the reaction CH2C(O)CCHCHC* + O* → CHC(O)CCHCHC* + OH* on Rh(211) by harmonic transition-state theory on RPBE//rev-vdW-DF2 -> log10 of the forward rate constant in s⁻¹ (200 °C, per site at unit coverages) -1.1, log10 of the forward rate constant in s⁻¹ (300 °C, per site at unit coverages) 1.4, log10 of the forward rate constant in s⁻¹ (400 °C, per site at unit coverages) 3.1, log10 of the backward rate constant in s⁻¹ (300 °C, per site at unit coverages) 1.4
C2H5(ads) → C2H4(ads) + H(ads) on CoAl(110) with mixed Al/Co termination by harmonic transition-state theory on rev-vdW-DF2 (remark: this method missed its lab check on barriers) -> log10 of the forward rate constant in s⁻¹ (200 °C) 11.3, log10 of the forward rate constant in s⁻¹ (300 °C) 11.5, log10 of the forward rate constant in s⁻¹ (400 °C) 11.6, log10 of the backward rate constant in s⁻¹ (300 °C, per site at unit coverages) 4.8
ring opening of cyclic C6* to a C6* chain on the Si-terminated NiSi2(111) surface, chain-C6: a chain of bare carbon atoms, ring-C6: a ring of bare carbon atoms by harmonic transition-state theory on optB88-vdW//rev-vdW-DF2 (remark: the same calculation in rev-vdW-DF2 missed its lab check on barriers; the surface itself rearranges) -> log10 of the forward rate constant in s⁻¹ (200 °C) 6.8, log10 of the forward rate constant in s⁻¹ (300 °C) 8.0, log10 of the forward rate constant in s⁻¹ (400 °C) 8.8, log10 of the backward rate constant in s⁻¹ (300 °C) -7.4
the reaction TiCl2* → TiCl* + Cl* on Si-terminated C54-TiSi2(111) by harmonic transition-state theory on RPBE//rev-vdW-DF2 -> log10 of the forward rate constant in s⁻¹ (200 °C) 8.5, log10 of the forward rate constant in s⁻¹ (300 °C) 9.1, log10 of the forward rate constant in s⁻¹ (400 °C) 9.6, log10 of the backward rate constant in s⁻¹ (300 °C, per site at unit coverages) 9.5
Ru(acac)2* + O* → Ru(CH3C(O)CHC(CH2)O)(acac)* + OH* on Ru(10-11), acac: acetylacetonate by harmonic transition-state theory on rev-vdW-DF2 (remark: this method missed its lab check on barriers) -> log10 of the forward rate constant in s⁻¹ (200 °C, per site at unit coverages) 1.2, log10 of the forward rate constant in s⁻¹ (300 °C, per site at unit coverages) 3.1, log10 of the forward rate constant in s⁻¹ (400 °C, per site at unit coverages) 4.4, log10 of the backward rate constant in s⁻¹ (300 °C, per site at unit coverages) 2.8
the reaction W(CO)* → W* + CO* on W(110) by harmonic transition-state theory on r²SCAN+rVV10//rev-vdW-DF2 (remark: the same calculation in rev-vdW-DF2 missed its lab check on barriers) -> log10 of the forward rate constant in s⁻¹ (200 °C) 10.9, log10 of the forward rate constant in s⁻¹ (300 °C) 11.3, log10 of the forward rate constant in s⁻¹ (400 °C) 11.5, log10 of the backward rate constant in s⁻¹ (300 °C, per site at unit coverages) 11.0
reaction N2H4* → 2 NH2* on Mo(110) precovered with 1.7 PhEt per nm², 1.75 nm² cell, PhEt: ethylbenzene by harmonic transition-state theory on rev-vdW-DF2 (remark: this method missed its lab check on clean surfaces' barriers; the search may have missed a lower arrangement of the layer) -> log10 of the forward rate constant in s⁻¹ (200 °C) 10.8, log10 of the forward rate constant in s⁻¹ (300 °C) 11.3, log10 of the forward rate constant in s⁻¹ (400 °C) 11.6, log10 of the backward rate constant in s⁻¹ (300 °C, per site at unit coverages) -14.0
the reaction SiBr* → Br* + Si* on Si-terminated TiSi(210) (axes b < c < a) by harmonic transition-state theory on r²SCAN+rVV10//rev-vdW-DF2 (remark: the same calculation in rev-vdW-DF2 missed its lab check on barriers) -> log10 of the forward rate constant in s⁻¹ (200 °C) 11.8, log10 of the forward rate constant in s⁻¹ (300 °C) 11.9, log10 of the forward rate constant in s⁻¹ (400 °C) 12.0, log10 of the backward rate constant in s⁻¹ (300 °C, per site at unit coverages) 8.7
Ti(C6H6)(NH2)(a) → Ti(C6H6)(a) + NH2(a), TiN(100), N/Ti termination by harmonic transition-state theory on rev-vdW-DF2 (remark: this method missed its lab check on barriers) -> log10 of the forward rate constant in s⁻¹ (200 °C) -3.1, log10 of the forward rate constant in s⁻¹ (300 °C) -0.3, log10 of the forward rate constant in s⁻¹ (400 °C) 1.7, log10 of the backward rate constant in s⁻¹ (300 °C, per site at unit coverages) 10.9
the reaction CHCHCCHCHC* → CCHCHCCHC* + H* on Co(0001) by harmonic transition-state theory on r²SCAN+rVV10//rev-vdW-DF2 (remark: the same calculation in rev-vdW-DF2 missed its lab check on barriers; its magnetic state may differ from rev-vdW-DF2's) -> log10 of the forward rate constant in s⁻¹ (200 °C) 6.1, log10 of the forward rate constant in s⁻¹ (300 °C) 7.3, log10 of the forward rate constant in s⁻¹ (400 °C) 8.2, log10 of the backward rate constant in s⁻¹ (300 °C, per site at unit coverages) 8.3
reaction Ir(MeCp)(cod)* → Ir(cod)* + (MeCp)* on Ir(211), cod: 1,5-cyclooctadiene by harmonic transition-state theory on rev-vdW-DF2 (remark: this method missed its lab check on barriers) -> log10 of the forward rate constant in s⁻¹ (200 °C) 10.1, log10 of the forward rate constant in s⁻¹ (300 °C) 10.6, log10 of the forward rate constant in s⁻¹ (400 °C) 11.0, log10 of the backward rate constant in s⁻¹ (300 °C, per site at unit coverages) -4.1, log10 of the reaction probability per collision from the gas (300 °C) 0.0
reaction AlH2(iPr-amd)* → AlH2* + iPr-amd* on Al/Ni-terminated NiAl(110), iPr-amd: N,N'-diisopropylacetamidinate by harmonic transition-state theory on optB88-vdW//rev-vdW-DF2 (remark: the same calculation in rev-vdW-DF2 missed its lab check on barriers; a much lower path may exist; further bonds break past the saddle) -> log10 of the forward rate constant in s⁻¹ (200 °C) -16.9, log10 of the forward rate constant in s⁻¹ (300 °C) -11.8, log10 of the forward rate constant in s⁻¹ (400 °C) -8.1, log10 of the backward rate constant in s⁻¹ (300 °C, per site at unit coverages) -4.1, log10 of the reaction probability per collision from the gas (300 °C) -10.9